Calculated properties

NiRh (C2/m) by r2SCAN -> V/N 12.4 Å³ per atom
CsAgGa2Cl8 (P-3) by r2SCAN+rVV10 -> V/N 27.1 Å³ per atom
EuCrO3 (Pnma) by r2SCAN+U -> V/N 11.2 Å³ per atom
Rb4CdPu3O12 (Im-3m) by r2SCAN -> V/N 15.7 Å³ per atom
C14H12CaN2O10 (P-1) by r2SCAN+rVV10 -> V/N 10.6 Å³ per atom
Sr2ZnBi2 (Cmc21) by r2SCAN+rVV10 -> V/N 33.3 Å³ per atom
Ti6Nb2Pd (P-1) by r2SCAN -> V/N 16.9 Å³ per atom
Co4NiPt4 (I4/mmm) by r2SCAN -> V/N 13.0 Å³ per atom